First-principles data

r2SCAN+rVV10, without spin-orbit coupling, averaged at 300 K, over all directions gives Mg4Ga6Se13 (#217) a direction-averaged hole mass of 2.52 m₀. HSE06 gives CuBe2GaTe4 (I-4) a computed bandgap of 1.61 eV.